Calculated properties

Task: estimate the PET-OMat-S (machine-learned potential) result for Mg3BN3 (P6_3/m).
Answer: elastic stiffness coefficient c44 86.33 GPa, ν (Hill average) 0.228, longitudinal wave velocity of the polycrystalline aggregate 9.199 km/s, shear sound speed (polycrystalline) 5.459 km/s and Debye temperature derived from elastic moduli 826.2 K